CaCu9Cd2 [P4/mbm], (100) surface, 12.4 Å film
functional: LDA
N(E) within ~0.2 eV of E_F: 0.302 states/eV per atom

CoCu3Al4(110) slab [P4/mmm, No. 123], 8.2 Å film
functional: WC
N(E) within ~0.2 eV of E_F: 0.339 states/eV per atom
spin polarization near E_F: -20.44 %
highest spin moment of any atom: 0.550 Bohr magnetons

Ta2NbRu2Cu(110) slab [P4mm, No. 99], 4.3 Å film
functional: HSE12s
N(E) within ~0.2 eV of E_F: 0.827 states/eV per atom

HfZr3CN3 [P4mm], (110) surface, 9.1 Å film
functional: GGA-PBEsol
N(E) within ~0.2 eV of E_F: 0.310 states/eV per atom

Y4SiSe3(100) slab [I4/mmm, No. 139], 5.7 Å film
functional: r²SCAN+SOC
remark: doubtful
N(E) within ~0.2 eV of E_F: 0.375 states/eV per atom

Ag7Cu2 [R-3, No. 148]
functional: HSE
N(E) within ~0.2 eV of E_F: 0.225 states/eV per atom

RhNi3Al4 [P4/mmm]
functional: r²SCAN
N(E) within ~0.2 eV of E_F: 0.361 states/eV per atom

PdF4 [Cmce, No. 64], two-dimensional crystal, 2 layers
functional: rev-vdW-DF2
N(E) within ~0.2 eV of E_F: 0.562 states/eV per atom